Task: estimate the r²SCAN+rVV10 result for Cu2KSe2 (space group I4/mmm, #139).
Answer: bulk modulus 42 GPa

Task: estimate the an optimally tuned hybrid (PBE-based, with a spin-orbit correction) result for wolframite NbInO4.
Answer: computed excess of the least direct gap over the band gap, by the optimally tuned hybrid 0.11 eV

Q: What does r²SCAN give for a (102) slab of Al2CaSiN4 (space group I-42m, #121)?
A: The surface energy is 1.79 J/m2.

Task: estimate the r²SCAN result for Cd2BaO3 (space group Immm, #71).
Answer: volume 16.0 Å³/atom

Q: What does r²SCAN give for GaGeO3 (space group P-31m, #162)?
A: The lattice thermal conductivity along a at 300 K by the Boltzmann equation in r2SCAN is 30.06 W/(m K), the lattice thermal conductivity along b at 300 K by the Boltzmann equation in r2SCAN is 30.06 W/(m K), the lattice thermal conductivity along c at 300 K by the Boltzmann equation in r2SCAN is 20.11 W/(m K), the free path beyond which half of the heat is carried at 300 K by the Boltzmann equation in r2SCAN is 184.7 nm, the mean lattice thermal conductivity with one isotope of each element at 300 K by the Boltzmann equation in r2SCAN is 27.28 W/(m K) and the share of the heat-carrying phonons' scattering that is by four-phonon collisions at 300 K by the Boltzmann equation in r2SCAN is 3.0 %.

Q: What does r²SCAN give for a (102) slab of HfSc (space group Pmma, #51)?
A: The work function is 3.65 eV.

Q: What does r²SCAN+DMFT at 600 K with a fixed double counting, paramagnetic, from the conductivity under 0.5 eV give for Heusler AlCrFe2?
A: The plasma energy of the conductivity under 0.5 eV by DMFT is 2.87 eV.

Task: estimate the Boltzmann equation in r²SCAN result for Cu2BS3 (space group Cmc21, #36).
Answer: share of the lattice thermal conductivity that is tunnelling between modes at 300 K by the Boltzmann equation in r2SCAN 2.27 % and mean width of the phonons, as a share of their frequency, at 300 K by the Boltzmann equation in r2SCAN 1.82 %

Task: estimate the strained cells' stresses (r²SCAN) result for Hf2N2S (space group Immm, #71).
Answer: longitudinal modulus, as AMSET was given it 239 GPa

Task: estimate the r²SCAN+rVV10 result for ordered In0.125Ga0.875As (space group F-43m, #216).
Answer: density 5.38 g/cm³, energy above competing phases 15 meV/atom and cohesive energy 3.44 eV/atom

Task: estimate the r²SCAN result for Pd4Ba3Sb4 (space group C2/m, #12).
Answer: volume 27.6 Å³/atom

Task: estimate the r²SCAN+rVV10 result for Zn2Cr5P6O24 (space group P-1, #2).
Answer: bulk modulus 149 GPa

Task: estimate the r²SCAN+rVV10 result for InCuSiTe4 (space group I-4, #82) (temperature: 300).
Answer: lattice thermal conductivity in its best direction at 300 K by the Boltzmann equation in r2SCAN 4.55 W/(m K), mean lattice thermal conductivity with one isotope of each element at 300 K by the Boltzmann equation in r2SCAN 4.06 W/(m K), share of the heat-carrying phonons' scattering that is by four-phonon collisions at 300 K by the Boltzmann equation in r2SCAN 9.5 %, free path beyond which half of the heat is carried at 300 K by the Boltzmann equation in r2SCAN 59.1 nm, lattice thermal conductivity along a at 300 K by the Boltzmann equation in r2SCAN 4.55 W/(m K) and lattice thermal conductivity along b at 300 K by the Boltzmann equation in r2SCAN 4.55 W/(m K)

Q: What does HSE06+D3 give for SbSeS5 (space group P1, #1)?
A: The highest vibration at Γ, without the longitudinal shift, in HSE06 is 518 cm⁻¹, the scattering efficiency of the strongest Raman line between 150 and 450 cm⁻¹ in HSE06 is 990.9 10⁻⁹ per cm and steradian, the share of the strongest Raman line between 150 and 450 cm⁻¹ in the spectrum's area, in HSE06 is 7 % and the scattering efficiency of all the Raman lines between 150 and 450 cm⁻¹, longitudinal ones aside, in HSE06 is 8391.9 10⁻⁹ per cm and steradian.

Q: What does r²SCAN give for the (10-10) surface of MoRu7 (space group P-6m2)?
A: The surface energy is 2.99 J/m2.

Q: What does r²SCAN give for ordered TiSn0.5Si1.5 (space group Pmmn, #59)?
A: The net magnetic moment is 0.00 μB/atom.

Task: estimate the r²SCAN result for 2H-CaGe2.
Answer: bulk modulus 57 GPa

Q: What does r²SCAN give for a (10-3) slab of Sc6AsS3 (space group P21/m, #11)?
A: The surface energy is 1.10 J/m2.

Task: estimate the r²SCAN+rVV10 result for a (0001) slab of Ba4O3 (space group R-3m, #166).
Answer: surface energy 0.56 J/m2

Task: estimate the Boltzmann equation in r²SCAN+rVV10 result for SnNiCl6 (space group P-31c, #163).
Answer: mean width of the phonons, as a share of their frequency, at 300 K by the Boltzmann equation in r2SCAN 1.66 %

Task: estimate the r²SCAN result for the (110) surface of K2S3 (space group Cmc21).
Answer: surface energy 0.20 J/m2

Q: What does HSE give for In3TeSe3 (space group C2/m, #12)?
A: The computed least direct gap is 1.05 eV.

Q: What does r²SCAN give for Mg4SiS6 (space group Cc, #9)?
A: The volume is 21.6 Å³/atom.

Task: estimate the Boltzmann equation in r²SCAN+rVV10 result for zinc-blende BePo (space group F-43m).
Answer: ratio of the best direction's lattice thermal conductivity to the worst's at 300 K by the Boltzmann equation in r2SCAN 1.00, lattice thermal conductivity in its worst direction at 300 K by the Boltzmann equation in r2SCAN 53.77 W/(m K), mean width of the phonons, as a share of their frequency, in r2SCAN with dispersion forces at 300 K 0.5 % and mean lattice thermal conductivity at 300 K by the Boltzmann equation in r2SCAN 53.77 W/(m K)

Q: What does HSE give for InCa3N3 (space group P63/m, #176)?
A: The computed band gap is 1.46 eV.

Task: estimate the r²SCAN result for Al3Fe (space group P42/mnm, #136).
Answer: electronic permittivity by r2SCAN 21.18

Task: estimate the r²SCAN0 result for Tl3F5 (space group Pnma, #62) (remark: without LO-TO splitting).
Answer: highest zone-center phonon frequency 516 cm-1

Task: estimate the r²SCAN result for CoTiGe (space group P-62m, #189).
Answer: largest atomic moment 1.17 μB, magnetisation 0.00 T, size of the spin polarisation at Fermi level 0.00 % and lead of parallel spins over the best other order -81 meV per magnetic atom

Task: estimate the r²SCAN result for the (311) surface of Ho2AgO4 (space group Cmce) (remark: 4f levels left out).
Answer: ionization energy 5.30 eV

Task: estimate the r²SCAN result for a (100) slab of Nb3Sb (space group Pm-3n, #223).
Answer: surface energy 2.16 J/m2

Q: What does r²SCAN give for HgMg2F6 (space group P42/mnm, #136)?
A: The net magnetic moment is 0.00 μB/atom.

Task: estimate the r²SCAN result for AlAg2Sc (space group Fm-3m, #225).
Answer: spin polarisation of the current, negative for the minority spin 0.00 %, lowest plasma frequency of any direction 4.90 eV, highest plasma frequency of any direction 4.90 eV, resistivity times mean free path 14.2 10⁻¹⁶ Ω m², resistivity times mean free path, along the best axis 14.2 10⁻¹⁶ Ω m² and resistivity times mean free path, along the worst axis 14.2 10⁻¹⁶ Ω m²